{"formula": "ilmenite TiNiO3", "case": "Lu_Ti, 1 of 8 replaced", "xc": "MN15", "remark": "not the ground state", "calculated widest gap near the Fermi level [eV]": 3.283, "calculated gap between filled and empty levels [eV]": 0.000, "net spin moment of the cell [μB]": 15, "largest spin moment on one atom [μB]": 1.669}
{"formula": "In4Ga2PAs5", "sg": "Pmm2", "case": "neutral As vacancy (site 2 of 5), 24-atom cell", "xc": "HSE06", "calculated widest gap near the Fermi level [eV]": 0.352, "calculated gap between filled and empty levels [eV]": 0.000}
{"formula": "BiTlNaCs", "sg": "R3m", "case": "Na_i×, periodic cell with 32 atoms", "xc": "HSE06", "calculated widest gap near the Fermi level [eV]": 0.704, "calculated gap between filled and empty levels [eV]": 0.000}
{"formula": "RbGeO6I", "sg": "P312", "case": "neutral He interstitial, 27-atom cell", "xc": "HISS+SOC", "calculated widest gap near the Fermi level [eV]": 5.802, "calculated gap between filled and empty levels [eV]": 5.802}
{"formula": "InKCs2Br4", "sg": "P2/m", "case": "K_i×, periodic cell with 32 atoms", "xc": "HSE03", "remark": "doubtful: a hybrid seldom loses a moment, so this one has probably kept a false state from its start", "calculated widest gap near the Fermi level [eV]": 2.710, "calculated gap between filled and empty levels [eV]": 0.000, "net spin moment of the cell [μB]": 0.000, "largest spin moment on one atom [μB]": 0.000}
{"formula": "chalcopyrite ZnGeAs2", "sg": "I-42d", "case": "Si substituting for Zn, 1 in 16", "xc": "HSE06", "calculated widest gap near the Fermi level [eV]": 0.693, "experiment": "undoped ZnGeAs2 (I-42d): band gap = 1.15 eV"}
{"formula": "CoLi6O4", "sg": "P4_2/nmc", "xc": "DD-RSH-CAM", "calculated widest gap near the Fermi level [eV]": 6.206, "calculated gap between filled and empty levels [eV]": 6.206, "largest spin moment on one atom [μB]": 2.713}
{"formula": "Cr2ZnBaO8", "sg": "R-3", "xc": "r2SCANh", "calculated widest gap near the Fermi level [eV]": 3.767, "calculated gap between filled and empty levels [eV]": 3.767}
{"formula": "ZnBaO2", "sg": "Cmcm", "case": "V_O× (site 2 of 2), periodic cell with 32 atoms", "xc": "AK13", "calculated widest gap near the Fermi level [eV]": 2.453, "calculated gap between filled and empty levels [eV]": 2.453}
{"formula": "chalcopyrite ZnSiN2", "case": "Ga_Zn, 1 of 10 replaced", "xc": "r2SCAN+D4", "calculated widest gap near the Fermi level [eV]": 3.608, "calculated gap between filled and empty levels [eV]": 0.000}
{"formula": "K2NiF4-type Ca2SiO4", "sg": "I4/mmm", "case": "vanadium substituting for calcium, 1 of 10 replaced", "xc": "HSE06", "calculated widest gap near the Fermi level [eV]": 4.255, "calculated gap between filled and empty levels [eV]": 4.255, "net spin moment of the cell [μB]": 3, "largest spin moment on one atom [μB]": 2.685}
{"formula": "hexagonal Rb2GeF6", "sg": "P6_3mc", "xc": "LC-ωPBE", "calculated widest gap near the Fermi level [eV]": 14.54, "calculated gap between filled and empty levels [eV]": 14.54}